Computed values

MgSn2Sb2 in Cmc21
functional: vdW-DF3-opt2
E_form: -0.07 eV atom⁻¹

Sn2PbSiO8 in C2/m
functional: PBEsol
E_form: -1.71 eV atom⁻¹

In5N2As3 in I-4m2
functional: PET-OMat-S (machine-learned potential)
E_form: 0.01 eV atom⁻¹

GaSbSSe2 in P3m1
functional: r2SCAN+rVV10
E_form: -0.42 eV atom⁻¹

Mg3Hg2Se5 in I-4m2
functional: PBEsol+D3
E_form: -0.82 eV atom⁻¹

BiSeO in I4/mmm
functional: r2SCAN
E_form: -0.83 eV atom⁻¹

ordered ZnSe0.75Te0.25 in R3m
functional: PBEsol
E_form: -0.58 eV atom⁻¹

CdHg2Zn2Se5 in Imm2
functional: PBEsol
E_form: -0.45 eV atom⁻¹